When triclinic SrB<sub>2</sub>O(OH)<sub>6</sub>·2H<sub>2</sub>O (space group P-1, triclinic) is calculated with r²SCAN + SOC, the spin-orbit-induced spin splitting in the valence band is 0.00 meV, the coefficient α of the SOC-induced valence-band spin splitting is 0.00 eV Å, the conduction band spin-splitting energy is 0.00 meV and the conduction-band spin-splitting constant α is 0.00 eV Å.

We ran DFT-r2SCAN on orthorhombic Ir<sub>2</sub>MoTi<sub>3</sub> (space group Cmmm, orthorhombic) and found that its incompressibility is 228 GPa.